Computed values

- Ru(0001) whose terrace holds 1.0 F atoms per nm², etch step *RuO2 + *F → RuO2F(g) (the Ru is an adatom, and takes F from the terrace), surface area of 1.01 nm² per cell: r²SCAN+rVV10 (remark: not checked against measurements) energy of reaction to the adsorbed products, desorption energy not included -0.18 eV
- bond scission of adsorbed BF3 that gives BF2* and F* on molybdenum (111): RPBE//rev-vdW-DF2 (remark: not checked against measurements) reaction energy E_rxn, non-interacting separate adsorbates 0.00 eV
- a-SiO2 with an OH site density of 4.1 sites/nm², reaction O-H* + Si(NCO)4 → O-Si(NCO)3* + HNCO, A = 1.45 nm² per cell: optB88-vdW//r²SCAN+rVV10 (remark: not checked against measurements; one patch of a glass that a learned potential made; the slab has a lower form) energy of the adsorbed products relative to the separated reactants -1.17 eV, ΔE, separated reactants → separated products -0.56 eV, energy of desorption of the volatile product 0.60 eV
- bond scission of adsorbed SiFCH3 that gives SiCH3* and F* on tungsten (110): r²SCAN+rVV10//rev-vdW-DF2 (remark: not checked against measurements) reaction energy E_rxn, non-interacting separate adsorbates -0.58 eV